formula & symmetry & theory & result \\
\hline
Ba₂PbMoO₆ & Cmc2₁ & r²SCAN & calculated band-gap energy 2.2 eV \\
MoBS₃ & P-3m1 & r2SCAN+rVV10 & D_calc 4.14 g/cm3; decomposition energy (negative if stable) 13 meV atom⁻¹; cohesion energy 5.08 eV/atom \\